Calculated properties

When MoCrW₂O₁₂ (No. 8) is calculated with LDA (remark: doubtful), the mean electron effective mass is 2.19 m_e.
When CrB-type SrSi (100) (4.8 Å thick film) is calculated with PBE, the density of states within about 0.2 eV of the Fermi level is 1.283 states/eV per atom.
We ran r²SCAN on TaTiC₂ (112̄0) (No. 166) (4.6 Å thick film) and found that its density of states within about 0.2 eV of the Fermi level is 0.452 states/eV per atom.
When the (10-10) surface of wurtzite ZnS (P63mc) (9.8 Å film) is calculated with r²SCAN, the ionization energy is 6.21 eV. In experiments on ZnS (phase not stated), the ionisation energy is 7.5 eV.
When the (010) surface of MgCdZn2S4 (Cm) (7.8 Å film) is calculated with HSE06, the ionization energy is 6.91 eV.
When a Zr dopant on a Hf site (6-fold site) in Hf₃Si₂ (No. 127) (doped with 8.33% zirconium) is calculated with r²SCAN, the lattice constant a is 6.996 Å, the lattice constant c is 3.669 Å, the mean distance from the doped site to its 6 nearest neighbours is 2.780 Å and the change in volume per atom is 0.391 %.
We ran HSE06 on a two-dimensional crystal of Sb₂Te₃ (No. 166) (3 ML) and found that its calculated smallest direct gap is 0.433 eV.
When ordered GeSe₁.₅S₀.₅ (No. 5) is calculated with PW91 (remark: doubtful), the hole mass (harmonic mean over directions) is 0.457 m_e.
We ran PBEsol on a thin (010)-oriented layer of PtGe (~7 Å thick, outermost Pt replaced by Zr) and found that its density of states within about 0.2 eV of the Fermi level is 0.790 states/eV per atom.
We ran PET-OMat-S (machine-learned potential) on an Al dopant on a Ga site in Ga₂Sc₂YN₅ (No. 166) (1 of 6 replaced) and found that its substitution energy is -2.08 eV.
When In₃ZnSe₃S (No. 221) is calculated with LDA (remark: doubtful: the cell and its end members may not have kept one structure), the energy of mixing from In4Se3S and Zn4Se3S in the Pm-3m structure is 4.420 meV/atom.
When MoTa₂ (001) (No. 69) (20.4 Å thick film) is calculated with PBE, the work function is 4.68 eV.